Calculated properties

* Pd2Si (dipalladium silicide) (space group Fm-3m, No. 225): r²SCAN theoretical band gap 0.0 eV; vs experimental value: Pd2Si (P-62m): band gap 0 eV (a metal, no gap)
* Ag3Y2 (space group I4/mmm, No. 139): rev-vdW-DF2 N(E) within ~0.2 eV of EF 0.670 states/eV per atom
* ClN2Sr2 (space group C2/c, No. 15), -1% biaxial strain in the (001) plane: MACE-MPA-0 (machine-learned potential) lowest Γ-point phonon frequency excluding acoustic modes (imaginary reported as negative) 77.70 cm-1
* InLaPt4 (space group F-43m, No. 216): r²SCAN enthalpy of formation -0.9 eV atom⁻¹
* V4TiC4 (space group I4/m): PBEsol (remark: without LO-TO splitting) highest-frequency Γ mode without LO–TO splitting 757 cm-1
* AgCdCuS3SeSn (space group P1, No. 1), +1.5% biaxial strain in the (010) plane: r²SCAN mean atomic volume 24 Å³ per atom
* CHfZr3 (space group Pm-3m, No. 221): AM05 theoretical band gap 0.0 eV
* ordered Hf1.5Zr0.5CS (space group P3m1, No. 156): r²SCAN a-axis lattice constant 3.390 Å, unit cell dimension c 12.07 Å, calculated density 9.881 g/cm3, average nearest-neighbour interatomic distance 2.384 Å
* MgZnCdBeSe4 (space group I-4): PBEsol CBM effective mass 0.15 m_e
* ZrSe2Cl2 (space group P-1): rVV10 enthalpy of formation -1.4 eV atom⁻¹
* Ti3Mo2Zr3C8 (space group P3m1): BEEF-vdW mean atomic volume 14 Å³ per atom
* AgCoZnGa (space group F-43m): MS-PBEl N(E) within ~0.2 eV of EF 0.248 states/eV per atom, average electron speed at the Fermi level 9.002 10⁵ m/s, spin polarization near EF -3.35 %, largest atomic spin magnetic moment 1.586 μ_B
* ZnInGaSe4 (space group I-4): PBEsol+D3 CBM effective mass 0.11 m_e
* CaGaIr2Y (space group Imm2, No. 44), +4.5% shear strain between [001] and [100]: HISS theoretical band gap 0.0 eV
* TiPtAl2 (space group Fm-3m): RPA@PBEsol (remark: doubtful: it includes the strain energy of another functional's geometry) enthalpy of formation -0.6 eV atom⁻¹
* Ag2PbS3 (space group Cmc21, No. 36), on the lattice of Ag2GeS3: SevenNet-0 (machine-learned potential) (remark: doubtful: this method may have relaxed the cell to another structure than the given one; without LO-TO splitting) highest-frequency Γ mode without LO–TO splitting 242 cm-1
* BaLaNO (space group R3m, No. 160): SCAN+rVV10 enthalpy of formation -2.2 eV atom⁻¹
* HfTi2C (space group Cmmm): PET-OMAD-S (machine-learned potential) bulk modulus B0 118 GPa
* Cu3Mg2S4Te (space group R3m, No. 160), +1.5% uniaxial strain along [0001]: r²SCAN lowest Γ-point phonon frequency excluding acoustic modes (imaginary reported as negative) 19.43 cm-1
* TaMo5 (space group Cmmm), -1% biaxial strain in the (001) plane: PBEsol lowest Γ-point phonon frequency excluding acoustic modes (imaginary reported as negative) 162.5 cm-1
* Ga6AlAsSb6 (space group Imm2), +1% uniaxial strain along [100]: PET-OMAD-S (machine-learned potential) mean atomic volume 28 Å³ per atom
* PbZn3STe3 (space group R3m), on the lattice of HgZn3STe3: HISS theoretical minimum direct band gap 1.625 eV
* NbNi2Si2 (space group I4/mmm, No. 139): N12 lowest Γ-point phonon frequency excluding acoustic modes (imaginary reported as negative) 167.9 cm-1
* CuMo2NiTi8 (space group I4/mmm, No. 139): HSE06 (remark: doubtful: it includes the strain energy of another functional's geometry) enthalpy of formation 0.0 eV atom⁻¹